MoHfGaAlO8 [Cm, monoclinic]
functional: PET-OMat-S+D3(BJ) (machine-learned potential)
remark: doubtful: the cell and its end members may not have kept one structure
energy of mixing from Ga2HfMoO8 and Al2HfMoO8 in the Cm structure: 3.370 meV/atom